{"formula": "Cu3Au(111)/TeO2(100)", "xc": "r2SCAN+rVV10 with HSE06 band edges", "electron Schottky barrier [eV]": 1.77}
{"formula": "monoclinic Ga2O3(100) grown on AgIn5Se8(001)", "xc": "r2SCAN+rVV10", "work per unit area to separate the interface into two free surfaces [J/m^2]": 0.376, "minimum interfacial distance [Å]": 2.50, "interfacial dipole shift [eV]": -0.0358}
{"formula": "2D heterostructure GaGeTe/PtSeTe", "xc": "r2SCAN+rVV10 with HSE06 band edges", "conduction-band edge of GaGeTe above that of PtSeTe [eV]": -0.0788}
{"formula": "Pm-3m MgAu(100) on P21/c La2SiO5(010)", "xc": "r2SCAN+rVV10", "remark": "this method failed a lab check: work of separation", "work per unit area to separate the interface into two free surfaces [J/m^2]": 0.855}